DFT results

formula & space group & system & theory & remark & Si-29 contact hyperfine constant [MHz] & A$_{dip}$(²⁹Si) (A∥ = A$_{iso}$ + 2A_dip) [MHz] \\
\hline
diamond cubic silicon & Fd$\bar{3}$m, No. 227 & As$_\text{Si}$-Pt$_\text{Si}$, charge -1, spin 1, about C3v symmetry, nucleus: Si with 4 Si at 2.36 to 2.37 Å, 3.8 Å from the atom with the most spin, mean of 6 alike & r²SCAN on HSE06 geometries & the ground state is unsure; sensitive to the k-mesh; rough, as it's sensitive to the k-mesh; the isotropic part lacks core polarization & -20.3 & -1.73 \\
4H-silicon carbide & - & Cl$_\text{C}$ center, 4H polytype, charge 0, spin 1/2, on the hexagonal site of C, about Cs symmetry, nucleus: Si with 4 C at 1.89 to 1.90 Å and 1 Si at 2.64 Å, 2.64 Å from the atom with the most spin & PBEsol on HSE06 geometries & the isotropic part lacks core polarization & -26.7 & -1.31 \\